DFT results

Calculations on AgGaGe2O6 in No. 15 with r2SCAN yield an electrons per atom (filled shells, Ag 4d) of 9.9, a band centre from the valence band top (filled shells, Ag 4d) of -1.53 eV, an electrons per atom (filled shells, Ga 4s) of 0.5, a band centre from the valence band top (filled shells, Ga 4s) of -7.40 eV, an electrons per atom (filled shells, Ga 4p) of 0.8 and a band centre from the valence band top (filled shells, Ga 4p) of -4.92 eV. With r2SCAN, we obtain for Sn(AsO4)F in No. 62 a bulk modulus of 54 GPa.